Calculated properties

crystal	symmetry	functional	result
La6MgCo3	Cmc21	r2SCAN meta-GGA	electrons per atom (filled shells, La 5d) 2.4; band centre from the Fermi level (filled shells, La 5d) -1.58 eV; electrons per atom (filled shells, La 4f) 0.2; band centre from the Fermi level (filled shells, La 4f) -1.29 eV; electrons per atom (filled shells, Co 3d) 7.9; band centre from the Fermi level (filled shells, Co 3d) -1.55 eV
Ni12Sn3Bi	P4/mmm	r2SCAN meta-GGA	electrons per atom (filled shells, Bi 6s) 1.7; band centre from the Fermi level (filled shells, Bi 6s) -12.36 eV; electrons per atom (filled shells, Bi 6p) 3.4; band centre from the Fermi level (filled shells, Bi 6p) -5.23 eV
PrNi2Sb2	I4/mmm, no. 139	r2SCAN meta-GGA	electrons per atom (filled shells, Sb 5p) 3.6; band centre from the Fermi level (filled shells, Sb 5p) -4.13 eV
NiAl2Si	Pnma, no. 62	r2SCAN meta-GGA	electrons per atom (filled shells, Ni 3d) 8.9; band centre from the Fermi level (filled shells, Ni 3d) -3.16 eV; electrons per atom (filled shells, Al 3p) 2.2; band centre from the Fermi level (filled shells, Al 3p) -5.11 eV; electrons per atom (filled shells, Si 3p) 2.9; band centre from the Fermi level (filled shells, Si 3p) -4.35 eV
Ti6Mn5Ru	Immm, no. 71	r2SCAN meta-GGA	electrons per atom (filled shells, Ti 3d) 2.9; band centre from the Fermi level (filled shells, Ti 3d) -1.85 eV; electrons per atom (filled shells, Mn 3d) 5.9; band centre from the Fermi level (filled shells, Mn 3d) -1.94 eV; electrons per atom (filled shells, Ru 4d) 7.4; band centre from the Fermi level (filled shells, Ru 4d) -2.84 eV
LaCrSnO6	P-31c	r2SCAN+U	electrons per atom (filled shells, La 5d) 1.0; band centre from the valence band top (filled shells, La 5d) -3.05 eV; electrons per atom (filled shells, La 4f) 0.2; band centre from the valence band top (filled shells, La 4f) -2.00 eV; electrons per atom (filled shells, Cr 3d) 3.8; band centre from the valence band top (filled shells, Cr 3d) -3.69 eV
thortveitite-type Lu2Si2O7	-	r2SCAN meta-GGA	electrons per atom (filled shells, O 2p) 5.1; band centre from the valence band top (filled shells, O 2p) -2.40 eV
Ti10VSb5	I422	r2SCAN meta-GGA	electrons per atom (filled shells, Sb 5p) 3.8; band centre from the Fermi level (filled shells, Sb 5p) -3.87 eV
Fe4Al3	I4/mmm, no. 139	r2SCAN meta-GGA	electrons per atom (filled shells, Fe 3d) 6.8; band centre from the Fermi level (filled shells, Fe 3d) -2.54 eV; electrons per atom (filled shells, Al 3p) 2.4; band centre from the Fermi level (filled shells, Al 3p) -4.02 eV
C5H11MnNO6	Cc, no. 9	r2SCAN+U+rVV10	electrons per atom (filled shells, C 2p) 2.4; band centre from the valence band top (filled shells, C 2p) -6.61 eV; electrons per atom (filled shells, O 2p) 4.8; band centre from the valence band top (filled shells, O 2p) -4.46 eV
Rb2KYbF6	P21/c, no. 14	r2SCAN meta-GGA	electrons per atom (filled shells, Yb 4f) 13; band centre from the valence band top (filled shells, Yb 4f) -1.08 eV; electrons per atom (filled shells, F 2p) 5.7; band centre from the valence band top (filled shells, F 2p) -2.89 eV
ordered ScIn0.5Al2.5	Amm2, no. 38	r2SCAN meta-GGA	electrons per atom (filled shells, Al 3p) 2.2; band centre from the Fermi level (filled shells, Al 3p) -3.65 eV
Ca2Pt3Al4Ge	P-4m2, no. 115	r2SCAN meta-GGA	electrons per atom (filled shells, Pt 5d) 9.2; band centre from the Fermi level (filled shells, Pt 5d) -3.87 eV; electrons per atom (filled shells, Al 3p) 2.3; band centre from the Fermi level (filled shells, Al 3p) -3.57 eV; electrons per atom (filled shells, Ge 4s) 1.4; band centre from the Fermi level (filled shells, Ge 4s) -8.83 eV
Y2RhIr3Ga4	P-4m2, no. 115	r2SCAN meta-GGA	electrons per atom (filled shells, Y 4d) 1.8; band centre from the Fermi level (filled shells, Y 4d) -2.90 eV; electrons per atom (filled shells, Rh 4d) 8.4; band centre from the Fermi level (filled shells, Rh 4d) -2.52 eV; electrons per atom (filled shells, Ir 5d) 8.1; band centre from the Fermi level (filled shells, Ir 5d) -2.71 eV
BaSr7Cu4Co4O24	Cm, no. 8	r2SCAN+U	electrons per atom (filled shells, O 2p) 5.0; band centre from the Fermi level (filled shells, O 2p) -2.26 eV
MoNiPd	Imm2, no. 44	r2SCAN meta-GGA	electrons per atom (filled shells, Mo 4d) 5.2; band centre from the Fermi level (filled shells, Mo 4d) -2.94 eV; electrons per atom (filled shells, Ni 3d) 8.8; band centre from the Fermi level (filled shells, Ni 3d) -1.96 eV; electrons per atom (filled shells, Pd 4d) 9.1; band centre from the Fermi level (filled shells, Pd 4d) -4.05 eV